compound, space group, case, functional, calculated band gap Eg [eV]
dipotassium disulfide (KS), "P6₃/mmc, #194", -, HSE06, 2.74
BaZn2O3, Immm, -, HSE06, 3.01
SbAsO₂F₂, "P1, #1", -, r²SCAN50, 7.18
BaZnO2, Cmcm, +2% biaxial strain in the (010) plane, DD-r²SCANH, 4.81